First-principles data

* CdI2-type SnSe₂, 2D slab, 2 layers: LDA cleavage energy 0.2 J/m²
* ordered InSb₀.₇₅P₀.₂₅ (P4̄3m, #215), neutral In monovacancy (V_In), 32-atom cell, from the pure elements: MACE-MPA-0 (machine-learned potential) formation energy 1.4 eV